Simulation summary

Q: What does r²SCAN give for a neutral La vacancy in La6O12U (R-3) (simulation box of 38 atoms)?
A: The net spin magnetisation per cell is 3 Bohr magnetons and the highest spin moment of any atom is 0.746 Bohr magnetons.

Q: What does vdW-DF2 give for a neutral Sr vacancy (next to 4 F and 5 O) in FFeO3Sr2 (I4mm) (simulation box of 28 atoms)?
A: The net spin magnetisation per cell is 1.999 Bohr magnetons and the highest spin moment of any atom is 3.593 Bohr magnetons.